Calculated properties

We ran r²SCAN on Re2Al [I4/mmm] and found that its root-mean-square Fermi velocity is 5.27 10⁵ m/s and its ratio of the highest to the lowest plasma frequency is 1.16.
We ran r²SCAN on Y2RuSi2 [C2/m] and found that its root-mean-square Fermi velocity is 2.57 10⁵ m/s and its ratio of the middle to the lowest plasma frequency is 1.3.
When Na2LuZn3Ge3 [P3m1] is calculated with r²SCAN, the root-mean-square Fermi velocity is 5.85 10⁵ m/s and the ratio of the middle to the lowest plasma frequency is 1.2.
We ran r²SCAN on NbBe12 [I4/mmm] and found that its root-mean-square Fermi velocity is 6.26 10⁵ m/s and its ratio of the highest to the lowest plasma frequency is 1.32.
We ran r²SCAN on SrAg2Bi2 [P4/nmm] and found that its root-mean-square Fermi velocity is 8.45 10⁵ m/s and its ratio of the middle to the lowest plasma frequency is 3.2.
When FeNi3H [Pm-3m] is calculated with r²SCAN, the root-mean-square Fermi velocity is 4.53 10⁵ m/s and the excess of the majority spin's squared plasma frequency over the minority's is 10.5 eV².
We ran r²SCAN on YFe2H [C2/m] and found that its root-mean-square Fermi velocity is 3.99 10⁵ m/s and its excess of the majority spin's squared plasma frequency over the minority's is 5.4 eV².
We ran r²SCAN on FeH [F-43m] and found that its root-mean-square Fermi velocity is 4.28 10⁵ m/s and its excess of the majority spin's squared plasma frequency over the minority's is 17.3 eV².
When ZrMnAs [P-62m] is calculated with r²SCAN, the root-mean-square Fermi velocity is 2.49 10⁵ m/s and the excess of the majority spin's squared plasma frequency over the minority's is 0.0 eV².
When Y2MgGe2 [P4/mbm] is calculated with r²SCAN, the root-mean-square Fermi velocity is 4.98 10⁵ m/s.
We ran r²SCAN on L12 Mn3Rh and found that its root-mean-square Fermi velocity is 4.70 10⁵ m/s and its excess of the majority spin's squared plasma frequency over the minority's is -7.1 eV².
We ran r²SCAN on Fe2C [Pnnm] and found that its root-mean-square Fermi velocity is 3.19 10⁵ m/s and its excess of the majority spin's squared plasma frequency over the minority's is -1.9 eV².